First-principles data

- wurtzite BeO (space group P63mc), interstitial N, charge -1: PBEsol distance from N to Be (the 4th nearest Be) 1.99 Å, stretching force constant between N and Be (the 4th nearest Be) -0.2 eV/Å²